crystal; system; functional; remark; share of the conduction band edge on Ti [%]; spin splitting of the conduction band edge (minority minus majority) [eV]
Zn2SnO4 (P4122) with Ti on 3.12% of the Zn sites (7.7×10²⁰ cm⁻³); periodic array of neutral dopants, site beside 6 O, at the undoped r2SCAN lattice, no spin-orbit coupling; LAK on r2SCAN geometries; not checked against measurements; 0.8; 0.009